First-principles data

Calculations on the band of the antisymmetric deformation of CH3 bonded to Si (6 modes per cell) at the reacting site after the step O-H* + SiMe3(NMe2) → O-SiMe3* + HNMe2 on La2O3(0001) (hexagonal, hydroxylated, 10.0 OH/nm²) (supercell cross-section 1.2 nm²) with r²SCAN+rVV10 (remark: not checked against measurements; one of several forms of this termination; the product may have lower forms) yield an out-of-plane IR intensity per cell of 4.9 km/mol.

Calculations on interstitial Ti near the interface of SiO2 on Si(001) (model 2) (1.0 Å into the Si from interface 1, bonded to 3 O + 1 Si at charge +2, bonded to 3 O + 1 Si at charge -1) with HSE (remark: one site in one model; a metastable level; includes rebonding) yield an energy level above the valence band of silicon for a vertical change of charge state from 0 to -1 of 1.20 eV, an ionic relaxation energy in charge state -1 after a vertical transition from charge state 0 of 0.46 eV, an energy level above the valence band of silicon for a vertical change of charge state from -1 to 0 of 0.69 eV, an ionic relaxation energy in charge state 0 after a vertical transition from charge state -1 of 0.05 eV and a ΔQ = (Σ m_i ΔR_i²)^½ between charge states 0 and -1 of 10.1 amu^½ Å.

With r²SCAN+rVV10, we obtain for the band of the skeletal bend at CH bonded to two C and Ru (mixed with the antisymmetric Ru-C stretch of CH bonded to two C and Ru; the lower in wavenumber of 2 such; one mode per cell) at the reacting site before the step O-Ru(EtCp)* + N2H4 → O-Ru(NHNH2)* + EtCpH (earlier: Ru(EtCp)(dmpd) binds at O-H and loses dmpd as Hdmpd; dmpd = 2,4-dimethylpentadienyl) on α-cristobalite SiO2(101) with 4.9 single silanols per nm² (1.6 nm² cell) (remark: such values missed their lab check in r2SCAN+rVV10) a harmonic wavenumber of 578 1/cm and an ω_harm (D in place of H) of 516 1/cm.

Calculations on the reaction of adsorbed NH3 with adsorbed I to form adsorbed NH2 and adsorbed HI on the Al-terminated (100) facet of NiAl with RPBE//rev-vdW-DF2 (remark: not checked against measurements) yield a reaction energy relative to isolated adsorbed species, without coadsorbate interactions of 1.40 eV.

With optB88-vdW//rev-vdW-DF2, we obtain for the surface reaction CH3NH2_ads → CH3NH_ads + H_ads on RuAl(110), Al/Ru termination (remark: not checked against measurements) a reaction energy relative to isolated adsorbed species, without coadsorbate interactions of -0.14 eV.

With r²SCAN, we obtain for a freestanding 2-nm-thick (0001)-oriented thin film of Cu2Al3 (P-3m1, #164) (atomic layers: 20, termination: Al on Cu (both surfaces), as-cut outer layer spacing: 0.95 Å) (remark: not checked against measurements; magnetic here, unlike the bulk, perhaps spuriously) an energy per atom relative to the bulk crystal at 0 K of 0.122 eV atom⁻¹ and an excess energy per unit nominal surface area at 0 K of 1.34 J m⁻².

Calculations on the reaction SbH3(g) → SbH2* + H* (dissociative adsorption; SbH2 goes to the Ge atom and H to the Sn atom) at the two atoms of one dimer (bare Ge and bare Sn) on clean Ge(001)-(2×1) surface (periodic surface cell, 2.56 nm²) with transition-state theory on HSE06-D3(BJ)//r²SCAN+rVV10 (remark: r2SCAN+rVV10 missed its lab check on barriers; a barrierless path may exist; a lower path may exist) yield a common logarithm of the barrier-crossing frequency per free site, in s⁻¹, from the gas at 1 Torr and 300 °C of 3.3, a common logarithm of the barrier-crossing frequency per free site, in s⁻¹, from the gas at 1 Torr and 400 °C of 3.2, a common logarithm of the barrier-crossing frequency per free site, in s⁻¹, from the gas at 1 Torr and 500 °C of 3.1, a log10(k/s⁻¹) from the adsorbed state at 300 °C of 5.1, a log10(k/s⁻¹) from the adsorbed state at 400 °C of 6.2 and a log10(k/s⁻¹) from the adsorbed state at 500 °C of 7.0.

Calculations on P on C's site at the C core of the Frank partial of vacancy type in SiC (P63mc) (4H polytype, Burgers vector 1/4[0001], line along ⟨11-20⟩, fault plane (0001), lowest core structure found, one defect per 12.3 Å of line) with HSE06 on r²SCAN geometries (remark: not checked against measurements) yield a most stable charge state at the dislocation core with the Fermi level at mid-gap of 1 e and an equilibrium charge state q in the bulk for E_F = E_VBM + E_g/2 of 1 e.